First-principles data

Calculations on a ferroelectric Pca2_1 Hf₀.₅Zr₀.₅O₂(111) film sandwiched between Ru(0001) electrodes under short-circuit conditions (6 cation planes thick, ordered alloy, at -2% biaxial strain, hcp Ru strained to fit the film, abrupt single-domain model, polarization counted from cubic fluorite, planes counted from the interface that the polarization points away from) with r²SCAN+rVV10 (remark: not checked against measurements) yield an out-of-plane polar cation-anion offset in cation plane 1 of 0.18 Å, an out-of-plane polar cation-anion offset in cation plane 2 of 0.20 Å, an out-of-plane polar cation-anion offset in cation plane 3 of 0.20 Å, an out-of-plane polar cation-anion offset in cation plane 4 of 0.20 Å, an out-of-plane polar cation-anion offset in cation plane 5 of 0.20 Å and an out-of-plane polar cation-anion offset in cation plane 6 of 0.25 Å. With r²SCAN+rVV10, we obtain for a short-circuited Pt(111)/wurtzite Al₀.₆₇Sc₀.₃₃N(0001)/Pt(111) capacitor (8 cation planes thick, ordered alloy with zigzag chains of the rarer cation, fcc Pt strained to fit the film, abrupt single-domain model, with 2/3 N added for each outermost cation at its top interface, polarized toward the top interface, planes counted from the interface that the polarization points away from) (remark: not checked against measurements) an out-of-plane polar cation-anion offset in cation plane 1 of 0.44 Å, an out-of-plane polar cation-anion offset in cation plane 2 of 0.52 Å, an out-of-plane polar cation-anion offset in cation plane 3 of 0.51 Å, an out-of-plane polar cation-anion offset in cation plane 4 of 0.51 Å, an out-of-plane polar cation-anion offset in cation plane 5 of 0.51 Å and an out-of-plane polar cation-anion offset in cation plane 6 of 0.50 Å.